Calculated properties

gaseous NbF5(thf), name: pentafluoro(tetrahydrofuran)niobium
functional: G0W0@ωB97X-D3(BJ)//ωB97X-D3(BJ)
remark: not checked against measurements
binding energy of occupied level 25 counted down from the HOMO, degenerate levels counted once: 36.0 eV

gaseous VCl3(NHtBu), name: (tert-butylamido)trichlorovanadium
functional: G0W0@ωB97X-D3(BJ)//ωB97X-D3(BJ)
remark: not checked against measurements
binding energy of occupied level 25 counted down from the HOMO, degenerate levels counted once: 19.2 eV
binding energy of occupied level 26 counted down from the HOMO, degenerate levels counted once: 23.0 eV
binding energy of occupied level 27 counted down from the HOMO, degenerate levels counted once: 24.5 eV
binding energy of occupied level 28 counted down from the HOMO, degenerate levels counted once: 24.7 eV
binding energy of occupied level 29 counted down from the HOMO, degenerate levels counted once: 28.2 eV